{"compound": "low-density a-InGaZnO4 model with ρ = 4.75 g·cm⁻³", "system": "O atom (neighbours Zn at 1.92 Å (which has 4 O), In at 2.00 Å (4 O), In at 2.08 Å (5 O); 2.39 Å from the defect) at an O vacancy (charge +2; the missing O was bonded to 3 In; nearest metals In at 2.4 Å, In at 2.6 Å, In at 2.9 Å, Zn at 3.1 Å and In at 4.0 Å)", "method": "DFT-r2SCAN", "remark": "such values missed their lab check; a learned potential made the glass", "¹⁷O NMR quadrupolar coupling parameter C_Q [MHz]": 6.12, "asymmetry parameter η of the electric field gradient tensor": 0.53}